Simulation summary

At the RPBE//r2SCAN+rVV10 level, the reaction In* + 3 F* + Hhfac(g) → In vacancy + InF2(hfac)(g) + HF(g) at a top In atom (originally bonded to 6 F) on InF3(01-12) (1.17 nm² cell) (remark: r2SCAN+rVV10 missed its lab check on which materials etch) shows an overall reaction energy per atom removed of 2.85 eV.